First-principles data

1. HfTiOs2As2 (Amm2, No. 38), -1% biaxial strain in the (100) plane: DFT (LDA) energy relative to the unstrained cell 3.900 meV/atom, mean in-plane stress, positive in tension -4.041 GPa
2. ZnGaPS (R3m, No. 160), -1.5% biaxial strain in the (0001) plane, other dimensions held: DFT-r2SCAN energy relative to the unstrained cell 6.511 meV/atom, mean in-plane stress, positive in tension -3.366 GPa
3. hcp Ru (P63/mmc), +2.25% biaxial strain in the (10-10) plane, other dimensions held: EAM (force field) energy relative to the unstrained cell 13.50 meV/atom, mean in-plane stress, positive in tension 8.195 GPa
4. cubic K2SnBr6 (Fm-3m), +1.6% biaxial strain in the (001) plane, other dimensions held: DFT-r2SCAN energy relative to the unstrained cell 1.324 meV/atom, mean in-plane stress, positive in tension 0.446 GPa